Simulation summary

HSE06 on r²SCAN geometries gives an O atom (bonded to 2 In and 2 Zn; 2.86 Å from the defect) at an O vacancy holding two H (charge +2; as one H on metal and a hydroxyl; the missing O was bonded to 3 In and 1 Zn; nearest metals Zn at 1.8 Å, In at 2.2 Å, In at 2.3 Å, In at 2.8 Å and In at 3.0 Å) in amorphous In-Zn mixed oxide with a molar In-to-Zn ratio of 1:1 (remark: such values missed their lab check; a learned potential made the glass) a quadrupole coupling C_Q of ¹⁷O of 1.83 MHz.